At the r2SCAN+SOC level, a neutral Po monovacancy in NaLiPo in P4/nmm (24-atom host supercell, chemical potentials taken from the elemental phases) (remark: doubtful: it includes the strain energy of another functional's geometry) shows an E_form of 3.55 eV. At the TPSS level, a neutral Ti-on-Al antisite (11-fold site) in TiIrAl5 in P4/mmm (28-atom cell, from the pure elements) (remark: doubtful: it includes the strain energy of another functional's geometry) shows an E_form of 0.20 eV. According to DFT-PBEsol, a neutral Na monovacancy (6-fold site) in sodium barium nitride (Na16Ba6N) in Im-3m (46-atom host supercell, chemical potentials taken from the elemental phases) has an E_form of 0.47 eV. At the DFT (r2SCAN) level, a neutral Co monovacancy (next to 12 Co) in Cr-Co compound CrCo7 in Fm-3m (supercell of 32 atoms, under chromium-rich conditions) shows an E_form of 2.35 eV. At the hybrid DFT (HSE06) level, a neutral Cl self-interstitial in Tl2MnGeCl6 in R-3 (30-atom host supercell, chemical potentials taken from the elemental phases) (remark: not the ground state; doubtful: it includes the strain energy of another functional's geometry) shows an E_form of 1.00 eV. According to DFT (r2SCAN), a neutral In monovacancy (site 1 of 3) in indium aluminum antimonide (In5AlSb6) in P-4m2 (24-atom host supercell, chemical potentials taken from the elemental phases) (remark: doubtful) has an E_form of 2.86 eV. At the PET-OMAD-S (machine-learned potential) level, a neutral Bi monovacancy (4-fold site) in Sr-Mg-Bi compound SrMg5Bi4 in P-3m1 (40-atom host supercell, chemical potentials taken from the elemental phases) shows an E_form of 2.39 eV. At the DFT (r2SCAN) level, neutral La on the Cu site (4-fold site) in La-Ag-Cu-Al compound La2AgCu3Al4 in P-4m2 (30-atom host supercell, chemical potentials taken from the elemental phases) shows an E_form of 1.18 eV. At the WC level, neutral Ga on the As site (next to 4 Al and 2 Ga) in GaAl6P3As4 in P-1 (28-atom host supercell, chemical potentials taken from the elemental phases) (remark: doubtful: it includes the strain energy of another functional's geometry) shows an E_form of 0.62 eV. At the TPSS level, neutral Au on the Na site in sodium gold zirconium telluride (NaAu3ZrTe4) in P-43m (36-atom host supercell, chemical potentials taken from the elemental phases) (remark: doubtful: it includes the strain energy of another functional's geometry) shows an E_form of 2.14 eV. At the DFT-PBEsol level, a neutral O monovacancy (site 3 of 3) in barium scandium oxide (Ba3Sc2O7) in I4/mmm (24-atom host supercell, chemical potentials taken from the elemental phases) shows an E_form of -0.04 eV. According to vdW-DF3-opt2, a neutral Be vacancy (12-fold site) in Be12Nb in I4/mmm (52-atom cell, Nb-rich) (remark: doubtful: it includes the strain energy of another functional's geometry) has an E_form of 1.44 eV. According to DFT (r2SCAN), a neutral O self-interstitial in potassium tantalum niobium oxide (K4Ta3NbO12) in Im-3m (40-atom host supercell, chemical potentials taken from the elemental phases) has an E_form of 1.97 eV. According to DFT (r2SCAN), neutral Pd on the Se site (3-fold site) in palladium selenide (Pd5Se8) in I-4m2 (supercell of 26 atoms, under palladium-rich conditions) has an E_form of 0.27 eV. According to PET-OMat-S (machine-learned potential), a neutral C vacancy (next to 3 Hf and 3 Mo) in Hf4MoC3N2 in R-3m (30-atom cell, from the pure elements) has an E_form of 0.68 eV. At the r2SCAN+rVV10 level, neutral Sc on the Pt site in Sc-Pt-Pd-Ag compound Sc4Pt2PdAg in R-3m (32-atom host supercell, chemical potentials taken from the elemental phases) shows an E_form of 3.53 eV. At the optPBE-vdW level, a neutral Ti monovacancy (site 2 of 3) in Ti-Pt compound Ti4Pt3 in R-3 (supercell of 28 atoms, under titanium-rich conditions) (remark: doubtful: it includes the strain energy of another functional's geometry) shows an E_form of 1.46 eV. At the hybrid DFT (HSE06) level, a neutral Ta vacancy (site 2 of 2) in TaNbP2 in C2 (36-atom cell, from the pure elements) (remark: doubtful: it includes the strain energy of another functional's geometry) shows an E_form of 5.27 eV. At the DFT-PBEsol level, a neutral Te vacancy (site 1 of 6) in Cd5HgTe6 in P1 (24-atom cell, from the pure elements) shows an E_form of 2.51 eV. At the BLYP level, a neutral Si monovacancy (5-fold site) in calcium platinum tin silicide (Ca2Pt4SnSi3) in P-4m2 (30-atom host supercell, chemical potentials taken from the elemental phases) (remark: doubtful: it includes the strain energy of another functional's geometry) shows an E_form of 1.28 eV. At the DFT (LDA) level, a neutral V vacancy in VCr4Al in F-43m (24-atom cell, from the pure elements) shows an E_form of 4.84 eV. According to PET-OMAD-S (machine-learned potential), neutral Zr on the Ir site in zirconium iridium platinum silicide (Zr2IrPtSi2) in Pmn2_1 (24-atom host supercell, chemical potentials taken from the elemental phases) has an E_form of 2.13 eV. According to r2SCAN+rVV10, a neutral Cu vacancy in Ni4CuAl3 in P4/mmm (32-atom cell, from the pure elements) has an E_form of 1.36 eV. According to r2SCAN+rVV10, a neutral Ba monovacancy in BaCoS2O8 in R-3 (48-atom host supercell, chemical potentials taken from the elemental phases) has an E_form of 9.51 eV. According to PET-OMat-S (machine-learned potential), a neutral Ca monovacancy (8-fold site) in calcium gallium silicide (Ca3Ga3Si) in P-1 (28-atom host supercell, chemical potentials taken from the elemental phases) has an E_form of 2.04 eV. At the hybrid DFT (HSE06) level, a neutral Na vacancy (site 2 of 2) in Na2LiTlCl6 in R3 (40-atom cell, from the pure elements) (remark: doubtful: it includes the strain energy of another functional's geometry) shows an E_form of 5.78 eV. According to DFT-PBEsol, neutral Y on the Zr site in Y-Zr-Cu compound YZr2Cu9 in R-3m (36-atom host supercell, chemical potentials taken from the elemental phases) has an E_form of 0.00 eV. According to hybrid DFT (HSE06), neutral Sn on the Sc site in scandium tin oxide (Sc6Sn2O) in P-3m1 (27-atom host supercell, chemical potentials taken from the elemental phases) (remark: doubtful: it includes the strain energy of another functional's geometry) has an E_form of 0.57 eV. According to DFT-PBEsol, a neutral O vacancy (next to 2 Ru) in Ba2TiRuO6 in P4/mmm (40-atom cell, from the pure elements) (remark: doubtful) has an E_form of 3.60 eV. At the BEEF-vdW level, a neutral P monovacancy in strontium palladium phosphide (Sr2Pd5P2) in P4/mmm (36-atom host supercell, chemical potentials taken from the elemental phases) (remark: doubtful: it includes the strain energy of another functional's geometry) shows an E_form of 1.61 eV. At the DFT (r2SCAN) level, a neutral Ru monovacancy in Sc-Nb-Ru-Rh compound ScNbRuRh in F-43m (32-atom host supercell, chemical potentials taken from the elemental phases) shows an E_form of 1.62 eV. At the DFT-PBEsol level, a neutral Co-on-W antisite in WCo2Ni in P4/mmm (32-atom cell, from the pure elements) shows an E_form of 0.76 eV.